Crystal	System	Method	Shortest adsorbate-surface Xe(ads)···Se(surf) contact (non-bonded) [Å]	Largest change in Xe-F bond length on adsorption [Å]
XeF₂/monolayer WSe₂, freestanding	0.66 intact molecules per nm²	r²SCAN+rVV10	3.85	0.010